First-principles data

Formula  Space group  System  Functional  Remark  Result
dissociation of gaseous Sb(SiH₃)₃ into Sb(SiH₃)₂ and SiH₃  -  -  CCSD(T)//ωB97X-D3(BJ)  not checked against measurements  bond cleavage energy at 0 K 2.49 eV
amorphous ternary oxide containing indium and gallium in a mole ratio of 1 to 1  -  O atom (bonded to 1 In and 3 Ga at 1.87 to 2.30 Å), defect-free, quenched sample 2  r2SCAN with semicore states  such values missed their lab check; a learned potential made the glass  NQCC C_Q for ¹⁷O 3.38 MHz
BBB/Ru(101̄5)  -  -  rev-vdW-DF2  -  closest B(ads)–Ru(surf) contact 2.09 Å; B–B bond distance in the adsorbate 1.70 Å
monoclinic HfO2  P21/c  interstitial B, net spin 1 μB at charge +2 and 0 μB at charge +1, in a metastable form at charge +2  HISS  one charge is never the lowest (negative U); the host also self-traps holes; such barriers missed their lab check, and real ones can be far lower  classical hole trapping barrier from configuration-coordinate potential energy curves, defect charge +1 before capture 0.87 eV; hole capture barrier from Marcus theory (initial charge state +1) 0.75 eV
CaPtGe₂  Immm  axes a < b < c  DFT (r2SCAN)  -  lattice parameter a 4.420 Å; lattice parameter b 8.852 Å; length of lattice vector c 16.103 Å
aqueous oxidation of the Si-B bond of SiH2(OH)-BH3⁻ (a cluster model of boron-doped silicon) by H2O2  -  3 further explicit waters, etchant at 1 mol/L, one-step oxidation  LC-ωPBE-D3(BJ)/SMD//B3LYP-D4  this method missed its lab check; the change with temperature is unreliable; B3LYP-D4 and ωB97M-V disagree, so the saddle may be misplaced  log10 of the Eyring rate constant per bond (s⁻¹) at 80 °C and 1 M etchant -13.9
the reaction Ir(CH2CHCH2)3(g) + 9 HCOOH(g) → Ir(s) + 18 CO(g) + 33/2 H2(g)  -  -  optB88-vdW//rev-vdW-DF2  this method missed its lab check, putting depositions too far uphill  reaction energy (electronic) 19.53 eV; Gibbs free energy of reaction at 200 °C and 1 bar partial pressure of each gas -0.66 eV; Gibbs free energy of reaction at 300 °C and 1 bar partial pressure of each gas -4.00 eV; Gibbs free energy of reaction at 400 °C and 1 bar partial pressure of each gas -7.38 eV
gas-phase reaction [Sb(OMe)3]2 → 2 Sb(OMe)3  -  -  CCSD(T)//PBE0-D3(BJ)  not checked against measurements  dissociation enthalpy (T = 298 K) 63.1 kJ mol⁻¹
amorphous SiO2 with 4.1 Si-CH3 per nm²  -  -  r2SCAN+rVV10  one small patch, and a learned potential made the glass; a thin slab's edges, which may be those of its other face  E_V relative to E_vac -7.25 eV
H-covered InP(001)-2×2  -  reaction Zn(C2H5)2(g) + H* → ZnC2H5* + C2H6(g) (exchange with a surface group; the molecule's C atom bonds to the surface group's H atom, and the rest of the molecule stays on the surface) at a surface P atom, one H on each dimer, 1.39 nm² cell  r2SCAN+rVV10  -  zero-point vibrational energy (ZPVE) correction to the barrier height, measured from the adsorbed state -0.07 eV; ZPE correction to the transition state energy, referenced to the separated reactants -0.06 eV; change in the pre-reaction adsorption energy on including ZPE 0.01 eV; ZPE contribution to the overall reaction energy, with reactants and products both at infinite separation 0.09 eV
the gas-phase dissociative electron attachment e⁻ + AlHBr2 → AlHBr⁻ + Br  -  -  B2GP-PLYP-D3(BJ)//ωB97X-D3(BJ)  not checked against measurements  thermodynamic energy threshold E_thr at 0 K 2.68 eV
In–O bond cleavage in In(OH)₂(H₂O)-OIn(OH)₂(H₂O) (a cluster model of In₂O₃) by HF together with H₃O⁺ in aqueous solution  -  3 further explicit waters, etchant at 1 mol/L, its parts already together, a path on which the metal first binds the new group  LC-ωPBE-D3(BJ)/SMD//B3LYP-D4  this method missed its lab check; includes the metal's uptake of water; the metal may hold too few waters; forms with a further bridge, which can be much lower, were left out  free energy of the pre-reaction complex with respect to the isolated reactants at 25 °C -127.6 kJ mol⁻¹; free energy of the In–F bond-forming transition state TS1 relative to the isolated reactants at 25 °C -83.5 kJ mol⁻¹; relative Gibbs energy ΔG of the intermediate (bond uncleaved, incoming non-water group bound to the metal, 25 °C, separated reactants as zero) -125.1 kJ mol⁻¹; relative Gibbs energy of TS2 (In-O cleavage and H transfer, 25 °C, separated reactants = 0) -65.5 kJ mol⁻¹; free energy of the product complex with respect to the isolated reactants at 25 °C -82.6 kJ mol⁻¹
β-Si₃N₄(0001) (6.0 NH₂/nm², 6.0 NH/nm²)  -  O atom (bonded to C; accepting an H bond from N, accepting an H bond from O) of intact adsorbed hexafluoroacetylacetone (enol), coverage 0.67 per nm²  r2SCAN ΔSCF on r2SCAN+rVV10 geometries  not checked against measurements; at best metastable, as a reacted form is lower  core-level O 1s binding-energy shift (relative to O bonded to C in gaseous Hhfac) -4.38 eV; initial-state part of the O 1s shift (relative to O bonded to C in gaseous Hhfac) -3.45 eV; final-state (screening) part of the O 1s shift (relative to O bonded to C in gaseous Hhfac) -0.93 eV
TaC  Fm3̄m  brittle cleavage parallel to the (110) crystallographic plane, cut between atomic planes 1.58 Å apart, with Ta and C outermost on both sides  PBEsol on rescaled r2SCAN geometries  not checked against measurements; may be of another magnetic state  sum of the unrelaxed surface energies of the two cleavage faces (γ_1 + γ_2) 8.12 J/m²; maximum traction under rigid separation (estimated at the r2SCAN peak-traction opening) 55.1 GPa
isolated system of one neutral potassium atom and one neutral indium atom  -  lowest electronic state found, positive if the In end is positive  scalar-relativistic r2SCAN  -  electric dipole moment at an internuclear distance of 0.25 Å 2.00 D; electric dipole moment at an internuclear distance of 0.3 Å -0.80 D; electric dipole moment at an internuclear distance of 0.35 Å -3.66 D; electric dipole moment at an internuclear distance of 0.4 Å -4.52 D; electric dipole moment at an internuclear distance of 0.45 Å -3.45 D; electric dipole moment at an internuclear distance of 0.5 Å -3.67 D
aqueous cleavage of the Si-Si bond of SiH2(OH)-SiH2PH2 (a cluster model of phosphorus-doped silicon) by OH⁻  -  3 further explicit waters, etchant at 1 mol/L, associative path  DLPNO-CCSD(T)/CBS//B3LYP-D4 plus ωB97M-V/SMD solvation  this method missed its lab check; in ωB97M-V/SMD it lies below a neighboring minimum, so is no barrier from that side  Gibbs free energy ΔG at 25 °C of the second transition state, in which the Si–Si bond breaks, referenced to infinitely separated reactants 15.3 kJ mol⁻¹
decomposition of adsorbed cyclo[CH(SiCl)CHCHCHCH] to adsorbed cyclo[CH(Si)CHCHCHCH] and adsorbed Cl on Si-terminated tetragonal MoSi₂(112)  -  -  r2SCAN+rVV10//rev-vdW-DF2  the same calculation in rev-vdW-DF2 missed its lab check; the surface itself rearranges  intrinsic activation energy of the surface step, from the adsorbed reactant 0.48 eV
clean monoclinic ZrO₂(1̄11) slab  -  F atom (in C4F4; bonded to C; F-C 1.35 Å; one of 2 alike) of reacted hexafluorobutadiene (split into C4F4 (on O and Zr) and 2 × F (on Zr)), coverage 0.75 per nm²  r2SCAN+rVV10  other products may be lower  z coordinate relative to the highest non-hydrogen atom of the slab without adsorbate 2.9 Å
SiCl₃* → SiCl₂* + Cl* on the Si-terminated Mo₃Si(110) surface  -  -  rev-vdW-DF2  -  Si-Cl separation at the saddle point for the dissociating bond 3.01 Å; abs(ν_imag) at the TS, rigid slab 91 1/cm; q_Bader(ads) at the TS -0.66 e; ΔZPE‡ (forward) -0.02 eV
TiC  Fm3̄m  random substitution of titanium by silicon, 5.8 per 100 lattice sites, or 12% of the Ti sites  LDA on PBEsol geometries  -  DOS at E_F 0.15 states/(eV atom)
gas-phase reaction SiH3Cl + HF → SiH3F + HCl  -  -  CCSD(T)//PBE0-D3(BJ)  not checked against measurements; the barrier from the reactants' complex may be much higher  ΔH^‡ at 298 K for one step, referenced to isolated reactants 114.5 kJ mol⁻¹
SiHCH₃(a) → CH₃(a) + SiH(a), NiSi(111), Ni/Si termination  -  -  rev-vdW-DF2  not checked against measurements  Δ_rE for separately adsorbed species -0.91 eV
amorphous In-Ga-Zn oxide (In:Ga:Zn = 2:1:1)  -  In atom (bonded to 6 O at 2.09 to 2.32 Å), defect-free, quenched sample 6  DFT (r2SCAN)  such values missed their lab check, which had only other elements; a learned potential made the glass  QCC C_Q for In-115 239 MHz; asymmetry η_Q of the quadrupole coupling tensor 0.12
a-Ga₂O₃ with interstitial O  -  at a site where it rests at charge 0 as a peroxide ion, with O bonded to Ga at 1.95 Å, Ga at 2.10 Å, and O bonded to Ga at 1.93 Å, Ga at 2.01 Å  DD-PBE0  a learned potential made the glass; not checked against measurements, and a related check on crystals missed; a single hole may be bound too weakly; one site in one model  effective electron–electron correlation energy U -0.07 eV
gas-phase dissociative electron attachment e⁻ + GaMe3(PH3) → GaMe2(PH3) + CH3⁻  -  -  ωB97M-V//ωB97X-D3(BJ)  not checked against measurements  thermodynamic energy threshold E_thr at 0 K 3.22 eV
trifluoroacetylacetone (enol) adsorbed on bare Ge(100), with buckled dimers (p(2×2))  -  coverage 0.78 per nm², intact  r2SCAN+rVV10  -  q_ads (Bader, net) -0.99 e; vacuum-level change caused by the adsorbate 0.03 eV
a-InGaZnO₄ cooled at a rate of 270 × 10¹² K/s  -  Ga atom (bonded to 4 O; 3.42 Å from the defect) at an O vacancy holding one H (charge +1; as H on metal; the missing O was bonded to 1 In and 3 Zn; nearest metals Zn at 1.9 Å, Zn at 1.9 Å, Zn at 2.3 Å, In at 2.4 Å and Ga at 3.6 Å)  LAK on r2SCAN geometries  such values missed their lab check; a learned potential made the glass; the sign means little, as η is near 1  ⁷¹Ga C_Q -12.0 MHz
amorphous ternary oxide containing indium and gallium in a mole ratio of 1 to 5  -  O atom (bonded to 2 In and 2 Ga at 1.88 to 2.40 Å), defect-free, quenched sample 2  DFT (r2SCAN)  such values missed their lab check; a learned potential made the glass  NQCC C_Q for ¹⁷O -4.09 MHz; asymmetry η_Q of the quadrupole coupling tensor 0.84
diamond cubic Si  -  point defect Rh_Si  DD-RSH-CAM  -  highest stable charge state 1 e; lowest value of q among the stable charge states -1 e
tetragonal GeO₂  -  point defect W_Ge, charge +2, atom: O with 1 W at 1.90 Å and 2 Ge at 1.95 to 1.98 Å, 1.9 Å from the defect  DFT (r2SCAN)  -  ground-state q_Bader(O) -1.19 e; defect-induced change in the Bader charge on oxygen 0.10 e
the gas-phase dissociative ionization e⁻ + CuH(vtms) → CuH⁺ + SiMe3(vinyl) + 2 e⁻  -  vtms: vinyltrimethylsilane  ωB97M-V//ωB97X-D3(BJ)  not checked against measurements  thermodynamic energy threshold E_thr at 0 K 10.56 eV
amorphous ternary oxide containing indium and gallium in a mole ratio of 3 to 1  -  O atom (bonded to 3 In and 1 Ga; 3.98 Å from the defect) at interstitial H (charge -1; as H on metal; nearest metals In at 1.9 Å, In at 2.0 Å, Ga at 3.0 Å, In at 3.1 Å and In at 3.4 Å)  LAK on r2SCAN geometries  such values missed their lab check; a learned potential made the glass; usually not the lowest form at this charge; includes a lasting rearrangement of the glass  NQCC C_Q for ¹⁷O -2.43 MHz